Compound	Space group	Case	Method	Remark	Result
Zn8SeTe7	Pmm2	Al substituting for Zn (site 5 of 6), 1 in 16	HSE06	-	calculated widest gap near the Fermi level 1.934 eV; calculated gap between filled and empty levels 0.000 eV
AlAgCoTi	No. 99	neutral Co-site vacancy, 32-atom supercell	r²SCAN	doubtful	density of states within about 0.4 eV of the Fermi level 0.585 states/eV per atom; spin polarisation near the Fermi level 19.44 %; net spin moment of the cell 5.825 μB; largest spin moment on one atom 1.033 μB
ZnPb3S4	Pm-3m	-	r²SCAN	-	density 6.934 g/cm³; mean distance to the nearest neighbour 2.901 Å; lattice constant a 5.801 Å; mean distance from Pb to its 6 nearest neighbours 2.901 Å; mean distance from Zn to its 6 nearest neighbours 2.901 Å
(001) Au2Ca5 surface	No. 15	3.8 Å thick layer	r2SCAN+D3(BJ)-ATM	-	surface energy 0.71 J/m2
NbLaCa2O6	No. 7	-	r2SCAN+D3(BJ)	-	calculated widest gap near the Fermi level 3.995 eV; calculated gap between filled and empty levels 3.995 eV
Bi4AlGa3O12	P2	-	mBEEF	doubtful: it includes the strain energy of another functional's geometry	energy of mixing from BiGaO3 and BiAlO3 in the Pcca structure 1.763 meV/atom
Al7Ni5Rh2	No. 10	-	r²SCAN	-	lattice constant a 6.545 Å; lattice constant b 2.886 Å; lattice constant c 9.131 Å
Y2IrGa3	P63/mmc	Al substituting for Ga, 1 in 18	r²SCAN	-	substitution energy -0.09 eV
Y2Sc5InN8	P4/mmm	neutral N vacancy (next to 1 In, 4 Sc and 1 Y), 32-atom cell, from the pure elements	PBEsol	-	formation energy 2.75 eV
(001) PbY2Te4 surface	No. 12	13.6 Å thick layer	LDA	-	calculated band gap 0.38 eV
NbW4S10	Cm	neutral S vacancy (site 3 of 10), 30-atom cell, from the pure elements	r2SCAN+D3(BJ)	-	formation energy 3.49 eV
Zn2HgTe3	No. 156	-	PET-OMat-S (machine-learned potential)	-	shear modulus (Hill average) 17.95 GPa; Young's modulus (Hill average) 46.61 GPa; elastic constant C11 65.18 GPa; elastic constant C12 25.58 GPa; elastic constant C13 22.90 GPa; elastic constant C33 74.29 GPa